RuRh2Ga3 in P4/mmm, no. 123, (101) slab, 8.5 Å film by HISS -> density of states within about 0.2 eV of the Fermi level 0.292 states/eV per atom
PdAu12Ag3 in P4/mmm, neutral Au vacancy (site 5 of 5), 32-atom cell, from the pure elements by r2SCAN+SOC (remark: doubtful: it includes the strain energy of another functional's geometry) -> defect formation energy 0.58 eV
RuCoAl in F-43m, neutral Al-on-Ru antisite, 24-atom cell by PBEsol+DMFT -> largest lasting moment of a d shell in the paramagnet 0.873 μB, largest instantaneous moment of a d shell 1.678 μB
KGeF2Cl in P21/m, no. 11 by DFT-PBEsol -> bulk modulus 12 GPa
HfPdZn4 in P6/mmm, no. 191, neutral N interstitial (N_i), 36-atom cell by DFT-HSE06 -> density of states within about 0.4 eV of the Fermi level 0.247 states/eV per atom
Hf3Si2, (101) film, about 8 Å thick, with Ti for the outermost Hf by DFT-HSE06 -> density of states within about 0.2 eV of the Fermi level 0.540 states/eV per atom
CaRhZn in Pnma, no. 62, (010) slab, 4.4 Å film by DFT-HSE06 (remark: doubtful: it includes the strain energy of another functional's geometry) -> surface energy 0.79 J/m²
Sc2Hf2BiAs in Imma by DFT-r2SCAN -> density 9.208 g/cm³, mean distance to the nearest neighbour 2.885 Å, lattice constant a 5.834 Å, lattice constant b 5.863 Å, lattice constant c 15.41 Å, mean distance from Bi to its 9 nearest neighbours 2.993 Å
ordered PbSe0.5Te0.5 in I41/amd, no. 141, (100) slab, 12.6 Å film by HISS+SOC -> electron affinity 3.82 eV
Hf2CoSn in P21/m, no. 11, (010) slab, 7.2 Å film by DFT-PBEsol -> surface energy 1.82 J/m²
YSc2Cu in Cmcm, no. 63, (110) slab, 4.2 Å film by DFT-r2SCAN -> surface energy 1.35 J/m²
Ti2VSi2 in P4/mbm, no. 127, (100) slab, 9.6 Å film by DFT-r2SCAN -> calculated band gap 0.00 eV
AlBNP in Pmc21, no. 26, Ga at the B position (GaB), 1 in 8 by DFT-r2SCAN -> substitution energy 0.22 eV
stannite Cu2HgGeS4 in I-42m, no. 121, O at the S position (OS), 1 in 16 by DFT-r2SCAN -> calculated gap between filled and empty levels 0.123 eV
NbCl2I2 in Immm, neutral I vacancy (site 2 of 2), 40-atom cell by r2SCAN+D3(BJ) -> mean outward shift of the defect site's first shell of neighbours 0.217 Å, largest shift of a host atom 0.436 Å
Cs2NaScH6 in Fm-3m, no. 225, (110) slab, 12.5 Å film by rSCAN -> ionization potential 5.13 eV